Simulation summary

Crystal & Space group & System & Theory & Remark & Result \\
\hline
CFO* → CF* + O* on Ir(211) & - & - & r2SCAN+rVV10//rev-vdW-DF2 & the same calculation in rev-vdW-DF2 missed its lab check & activation energy (E$_a$) relative to the adsorbed reactant state 1.54 eV \\
the gas-phase reaction HfMe3 → HfMe2 + Me & - & - & r2SCAN-D4//PBE0-D3(BJ) & not checked against measurements & bond dissociation enthalpy at 298 K 304.3 kJ/mol \\
N3 Nb4 & I4/mmm & copper substitutional on niobium, the lowest of the inequivalent sites & PBEsol on r2SCAN geometries & not checked against measurements & dissolution energy of Cu with elemental bulk Cu and Nb as reference states 2.69 eV \\
gaseous Hf(NH2)(NMe2) & - & name: amido(dimethylamido)hafnium & PBE0-D3(BJ)//ωB97X-D3(BJ) & not checked against measurements & ionization energy without geometry relaxation 6.08 eV; adiabatic ionization energy (AIE) 5.86 eV \\
the reaction Ru(EtCp)(dmpd)* → Ru(CH3C(CH)CHC(CH2)CH3)(EtCp)* + H* on Ru(0001) precovered with 7.5 O per nm² & - & 1.59 nm² cell, dmpd: 2,4-dimethylpentadienyl & RPBE//rev-vdW-DF2 & - & ΔΔE_TS (covered − clean, each vs. gas phase) 0.30 eV \\
gas-phase dissociative ionization e⁻ + WCl5(PMe3) → WCl4(PMe3)⁺ + Cl + 2 e⁻ & - & - & PBE0-D3(BJ)//ωB97X-D3(BJ) & not checked against measurements & minimum energy thermochemically required for the reaction at 0 K 9.99 eV \\
diffusion of the B interstitial or interstitialcy along the Σ19 (331)[1-10] symmetric tilt grain boundary in diamond-cubic Si & - & charge 0 & GGA-PBEsol & not checked against measurements & ΔE$_m$ ([1$\bar{1}$0]) 0.93 eV; ΔE$_m$ ([11$\bar{6}$]) 1.37 eV; excess migration barrier over bulk for the easiest direction 0.20 eV; migration barrier in the easiest direction minus the bulk's, plus the segregation energy -0.34 eV \\
InGaZnO$_4$ (amorphous, low density, 4.75 g/cm³) & - & O atom (bonded to 2 In and 1 Ga; 3.06 Å from the defect) at interstitial H (charge -1; as a hydroxyl; nearest metals Zn at 2.4 Å, In at 2.5 Å, Zn at 2.5 Å, Zn at 2.9 Å and Ga at 3.1 Å) & r²SCAN & not checked against measurements; a learned potential made the glass; metals trap two of the electrons, and in HSE06 such forms are almost never as stable as charge +1; without the cell's charged background, about 0.2 eV higher per unit of positive charge; with the core hole its sign may differ & initial-state O 1s core-level shift (CLS) from the mean O binding energy in the defect-free film -0.24 eV; initial-state O 1s core-level binding energy shift relative to the same atom in the defect-free structure 0.31 eV \\